DFT results

compound	symmetry	theory	remark	enthalpy of mixing ΔH$_{mix}$ from the R$\bar{3}$m end members Sc$_2$NO and Sc$_2$NS [meV/atom]
Sc$_6$N$_3$SO$_2$	C2/m	SCAN	doubtful: it includes the strain energy of another functional's geometry	78.93